DFT results

Compound & Space group & System & Method & Remark & Result \\
\hline
low-density a-InGaZnO4 model with ρ = 5.53 g·cm⁻³ & - & In atom (with a share of the trapped electrons; neighbours O at 2.11, 2.13, 2.38 and 2.56 Å; nearest metal In at 2.81 Å; 1.45 Å from the defect) at an O vacancy with one H 2.2 Å away (charge -1; as H on metal; the missing O was bonded to 2 In and 1 Ga; the metals nearest to the vacant site are In at 1.4 Å, In at 1.9 Å, Ga at 2.9 Å, Zn at 3.0 Å and Ga at 3.1 Å) & LAK ΔSCF on r²SCAN geometries & not checked against measurements; a learned potential made the glass; it may ionize in a larger cell; metals trap two of the electrons, and in HSE06 such forms are almost never as stable as charge +1; without the cell's charged background, about 0.2 eV higher per unit of positive charge & In 3d binding energy relative to the average for indium in the defect-free film -0.60 eV \\
a Si dangling bond (backed by two C and one N) with Sb in place of the Si near the interface of nitrided SiO2 on 4H-SiC(11-20) & - & 0.7 Å into the 4H-SiC from interface 2 & TASK & one site in one model; one charge is only metastable; the same calculation in HSE06 missed its lab check & (0/-1) charge transition level above the VBM of 4H-SiC 3.73 eV; (-1/-2) charge transition level above the VBM of 4H-SiC 3.81 eV \\
amorphous indium gallium zinc oxide with an atomic ratio of In:Ga:Zn = 2:1:1 & - & O atom (bonded to 2 In and 2 Zn; 2.81 Å from the defect) at interstitial H (charge +1; as a hydroxyl; nearest metals Zn at 2.5 Å, In at 2.6 Å, Zn at 2.7 Å, Ga at 2.9 Å and Zn at 2.9 Å) & LAK on r²SCAN geometries & such values missed their lab check; a learned potential made the glass; includes a lasting rearrangement of the glass & ¹⁷O quadrupolar coupling constant C_Q 2.72 MHz \\
N on O's site near the interface of amorphous HfO2 on amorphous InGa3Zn2O8 & - & 0.6 Å into the amorphous InGa3Zn2O8 from interface 1, at a site bonded to 1 Ga + 1 Hf + 1 Zn & DFT-HSE06 & one site in one model & total spin magnetization in charge state +1 0.00 Bohr magnetons; distance from the N atom to its nearest bonded neighbor, O, in the +1 charge state 1.444 Å; atomic charge of N in the intrinsic atomic orbital basis, charge state +1 -0.77 e \\
monoclinic HfO2(001) surface after amination, with 3.8 bridging NH2 per nm² and 3.8 bridging OH per nm² & - & loss peak (mostly the symmetric N-H stretch of NH2 bonded to two Hf) in the infrared difference spectrum (after less before, reacting groups only, field normal to the surface, 20 cm-1 line width) of the step N-H* + SiMe3(NMe2) → N-SiMe3* + HNMe2, 1.1 nm² cell & r²SCAN+rVV10 & not checked against measurements; the product may have lower forms & integrated IR intensity of a single line as high as the loss peak, per cell 1.4 km/mol \\
interstitial O atom in the vicinity of the a-SiO2/a-InGaZnO4 interface & - & 1.8 Å into the amorphous SiO2 from interface 1, bonded to 2 Si at charge +2, bonded to 2 Si at charge -2 & HISS & one site in one model; a metastable level in HSE06; includes a wider rearrangement of the stack; the defect moves or rebonds away from this site; not converged with the cell's size; an unsure charge correction; its depth differs with its charge; the same calculation in HSE06 missed its lab check & thermodynamic charge-state transition energy (+2/+1) measured from the valence band top of amorphous InGaZnO4 1.74 eV \\
the reaction WBr5(g) + 5/2 HCHO(g) → W(s) + 5/2 CO(g) + 5 HBr(g) & - & - & RPBE//rev-vdW-DF2 & this method missed its lab check, putting depositions too far uphill & electronic energy change of the reaction, ΔE 1.63 eV; Gibbs free energy change at 200 °C for gaseous reactants and products each at 1 bar -1.40 eV; Gibbs free energy change at 300 °C for gaseous reactants and products each at 1 bar -1.93 eV; Gibbs free energy change at 400 °C for gaseous reactants and products each at 1 bar -2.46 eV \\
Ge (germanium) & Fd-3m & ordered alloy formed by replacing 1 out of every 16 Ge atoms with As, neutral Ge15As cell of symmetry F-43m, in tension along [111], other stresses relaxed & DFT-r2SCAN & - & volumetric strain at a tensile strain of 1% 0.5 %; volumetric strain at a tensile strain of 2.5% 1.4 %; volumetric strain at a tensile strain of 5% 3.0 %; volumetric strain at a tensile strain of 7.5% 4.9 %; volumetric strain at a tensile strain of 10% 6.7 %; volumetric strain at a tensile strain of 12.5% 8.7 % \\
amorphous indium gallium zinc oxide with an atomic ratio of In:Ga:Zn = 3:2:1 & - & O atom (bonded to 1 In and 1 Ga; to 2 In and 1 Ga without the defect; 1.68 Å from the defect) at interstitial H (charge +1; as a hydroxyl; nearest metals In at 2.5 Å, Zn at 2.5 Å, Zn at 2.8 Å, In at 2.9 Å and In at 3.0 Å) & DFT-r2SCAN & such values missed their lab check; a learned potential made the glass; the sign means little, as η is near 1 & ¹⁷O quadrupolar coupling constant C_Q -3.62 MHz; quadrupole asymmetry parameter η 0.91 \\
tetragonal rutile tin dioxide & - & Ca-on-Sn substitution (Ca_Sn), in its lowest form at each charge & HSEsol & the supercell may bias an open shell's anisotropy; not checked against measurements & biaxial strain coefficient of the formation energy ((001) plane, tensile strain positive) in charge state -1, Fermi energy at the valence-band maximum -196 meV/%; strain derivative of the defect formation energy under uniaxial tension along [100], charge state -1, Fermi level at the VBM -39 meV/% \\
perovskite CaTiO3 with 4 Sr for Ca and 4 Hf for Ti in 8 formula units & - & one quasi-random cell, stress-free, space group P1, pseudocubic axes a ≤ b ≤ c & DFT (LDA) & not checked against measurements; the perovskite cell's tilts and polarity may come from its cation order & maximum absolute deviation of the lattice angles α, β, γ from 90° 0.1 deg \\
Cl on O's site in amorphous Ga-Zn oxide (Ga:Zn = 1:5) & - & at an O site originally bonded to Ga at 1.80 Å, Ga at 1.82 Å, Zn at 1.96 Å & HSE06 (relaxed in HSE06) & a learned potential made the glass; not checked against measurements; one site in one model; includes a lasting rearrangement of the glass & incorporation energy of ½Cl2 into the O vacancy (initial charge 0, final charge +1, Fermi energy at the CBM, negative if exothermic) -1.79 eV; incorporation energy of ½Cl2 into the O vacancy (initial charge +2, final charge +1, Fermi energy at the CBM, negative if exothermic) -3.46 eV \\
monoclinic gallium oxide & - & Pd-on-Ga substitution (Pd_Ga), octahedral Ga site, charge +1, no free-carrier scattering, averaged over directions & PBEsol (partly with r²SCAN force constants) + T-matrix and Boltzmann transport & the same calculation in r2SCAN missed its lab check on dopants that give free carriers; the defect's scattering is probably a little low & critical defect concentration for a 10% drop in κL at room temperature 2e+20 cm^-3 \\
orthorhombic HfSi2 (hafnium disilicide) & Cmcm & freestanding NW (wire axis ∥ [100], D = 0.47 nm), 4 atoms per repeat, as HfSi3 & PBEsol on rescaled r²SCAN geometries & this method missed its lab check on elements' work functions & work function 4.31 eV \\
OH-terminated α-cristobalite SiO2(101) with 4.9 single Si-OH groups per nm² & - & band of the antisymmetric B-O stretch of OH bonded to B (one mode per cell) at the reacting site before the step B-O-H* + Hf(NMe2)4 → B-O-Hf(NMe2)3* + HNMe2 (earlier: BCl3 binds at O-H and loses Cl as HCl, then H2O replaces the grafted group's Cl with OH, releasing HCl (twice)), 1.6 nm² cell & DFT-PBEsol & - & average length of the bonds undergoing the stretching vibration 1.378 Å \\
gas-phase ligand-exchange reaction Ta(CH3)Cl4 + Al(CH3)3 → Ta(CH3)2Cl3 + Al(CH3)2Cl & - & - & PBE0-D3(BJ)//ωB97X-D3(BJ) & not checked against measurements & heat of reaction ΔH at 298 K -32.6 kJ/mol \\